Crystal & Symmetry & Method & Remark & E$_{form}$ [eV/atom] \\
\hline
Ga$_3$AlPAs$_3$ & P3m1 & BEEF-vdW & - & -0.4 \\
Li$_8$WSe$_3$O$_{16}$ & P2 & DFT-PBEsol & - & -1.6 \\
NbSi$_7$C$_3$Ge$_5$ & R3m & DFT-r2SCAN & - & 0.3 \\
AlSn & P$\bar{6}$m2 & RPA@r2SCAN & - & 0.2 \\
NbW$_2$Mo$_3$Co$_7$ & R3m & mBEEF & doubtful: it includes the strain energy of another functional's geometry & 0.0 \\
Ti2Ni4AlGa & P4/mmm & DFT-PBEsol & - & -0.5 \\
La2Ag3AlSn4 & P-4m2 & DFT-PBEsol & - & -0.4 \\
Au$_2$CdGeSe$_2$Te$_2$ & Fmm2 & SevenNet-0 (machine-learned potential) & - & -0.2 \\